Simulation summary

compound  theory  result
TiN/2.57 nm HfO₂/0.4 nm SiO₂ (cap plane: 2 Sc, O-plane vacancies: 3, contact-plane vacancies: 4, 2nd plane: 1 O)  Ours   (PBE)  threshold voltage 0.477 V; log10 of the gate leakage -6.64 A/cm²; channel charge 3.64 10¹²/cm²; effective work function 4.68 eV; work of separation 7.14 J/m²
HfN/1.8 nm HfO₂/0.7 nm SiO₂ (O plane: 1 N, 2nd plane: 2 O)  Ours   (LDA)  threshold voltage -0.0820 V; log10 of the gate leakage -2.26 A/cm²; channel charge 12.5 10¹²/cm²; effective work function 4.12 eV; work of separation 6.33 J/m²
TiC/HfO₂ (2.8 nm)/SiO₂ (0.4 nm) stack with 1 Sc in the cap plane, 3 N in the O plane and 4 Ta in the contact plane  Ours   (PBE)  threshold voltage -0.129 V; channel charge 14.6 10¹²/cm²; effective work function 4.08 eV; work of separation 6.54 J/m²